DFT results

Within anisotropic Eliashberg theory in PBEsol, Y4Se3S (space group I4/mmm) is found to have a superconducting temperature by anisotropic Eliashberg theory of 4.3 K. Within anisotropic Eliashberg theory in PBEsol, La2AgSi3 (space group P-6m2) is found to have a superconducting temperature by anisotropic Eliashberg theory of 8.2 K.